First-principles data

Ca4GeTe2 (I-42d) by HSE06 => calculated E_g (direct) 1.78 eV, calculated E_g (with SOC) 1.50 eV
Rb4Tl2PbHg8CdS16 (P1) by r2SCAN+rVV10 => bulk modulus B_0 20 GPa
G-phase Zr6Ni16Si7 by r²SCAN => formation enthalpy -0.8 eV atom⁻¹
AgNiVO4 (P4122) by r²SCAN => formation enthalpy -1.6 eV atom⁻¹
(10-10) ZrZn3 surface (P6_3/mmc) by r²SCAN => workfunction 4.3 eV
Si9O4N6 (P2_1) by r²SCAN => ρ_calc 2.66 g/cm³, ΔE vs. competing phases 75 meV atom⁻¹, energy of cohesion 5.93 eV atom⁻¹
(110) Sr8Al12SbO24I surface (P-43m) by r²SCAN => workfunction 3.2 eV
Ti9Pt2C8 (R-3m) by r²SCAN => shear modulus 127 GPa, E 324 GPa
ScB3C3 (R-3c) by r²SCAN => magnetic moment per atom 0.0 Bohr magnetons per atom
K2Pt8Zn (R-3m) by r²SCAN => bulk modulus B_0 147 GPa
Ni(NO3)2 (P-1) by r2SCAN+U+rVV10 => bulk modulus B_0 27 GPa
arsenopyrite-type FeAsSe by r²SCAN => ρ_calc 7.40 g/cm³, ΔE vs. competing phases 82 meV atom⁻¹, energy of cohesion 3.56 eV atom⁻¹ [observed: density 7.24 g/cm³ (arsenopyrite type, 298 K, X-ray density)]
AgMg23W7TcO48 (P1) by r2SCANh => ρ_calc 5.74 g/cm³
Ba8Sn3Sb4O24 (Cmmm) by r²SCAN => formation enthalpy -2.4 eV atom⁻¹
KMoO3 (Pm-3m) by r²SCAN (remark: the magnetic order is undecided) => magnetic moment per atom 0.0 Bohr magnetons per atom
Zr3Au2C2 (R-3m) by r²SCAN => bulk modulus B_0 162 GPa